First-principles data

Compound  Symmetry  Theory  Frequency of the strongest Raman line [cm⁻¹]  Scattering efficiency of the strongest Raman line above 50 cm⁻¹ [10⁻⁹ per cm and steradian]  Scattering efficiency of all the Raman lines above 50 cm⁻¹, longitudinal ones aside [10⁻⁹ per cm and steradian]  Share of the strongest Raman line in the area of all above 50 cm⁻¹, longitudinal ones aside [%]  Highest vibration at Γ, without the longitudinal shift [cm⁻¹]
LiAgO₂  Pnma  r²SCAN+rVV10  515  3885.4  6979.5  56  688